{"compound": "isolated Zn adatom on W(100)", "method": "r²SCAN+rVV10", "remark": "the slab's magnetism may be an artefact", "distance to the nearest W atom (at its lowest site) [Å]": 2.65, "height above the clean surface's outermost atom (at its lowest site) [Å]": 1.34, "Bader charge (at its lowest site) [e]": -0.30, "magnitude of its Hirshfeld spin moment (at its lowest site) [μB]": 0.00}